Simulation summary

formula	symmetry	case	functional	remark	result
PdHF6	C2/m	-	r²SCAN+D3(BJ)	doubtful	cell parameter a 4.946 Å; b-axis lattice constant 8.194 Å
Mg2HfGeO6	R3	+1.2% uniaxial strain along [0001]	HSE06	-	cell parameter a 5.112 Å; lattice constant c 13.98 Å; density ρ 6.228 g/cm3; average distance from each atom to its closest neighbor 1.952 Å; smallest first-neighbour distance of oxygen 1.863 Å; longest center-to-vertex distance in the O coordination polyhedron 2.205 Å